First-principles data

GaN (space group P63mc), interstitial O at the threading edge (a-type) dislocation, Burgers vector 1/3⟨11-20⟩, line along [0001], glide plane (1-100), core structure: 8 ring, one defect per 10.4 Å of line
functional: r²SCAN
nearest-neighbor distance of O in bulk, q = 0: 1.46 angstrom
Löwdin charge of O in the bulk, charge state 0: -0.46 e
ΔV_rel (bulk, q = 0): 10.5 Å3

SiC (space group P63mc), O_i at a pure-edge threading dislocation with b = 1/3⟨11-20⟩, 4H, Burgers vector b = 1/3⟨11-20⟩, dislocation line ∥ [0001], (1-100) glide plane, most stable core found, one defect every 10.1 Å along the dislocation
functional: r²SCAN
nearest-neighbor distance of O in bulk, q = 0: 1.41 angstrom
Löwdin charge of O in the bulk, charge state 0: -0.57 e
ΔV_rel (bulk, q = 0): 10.3 Å3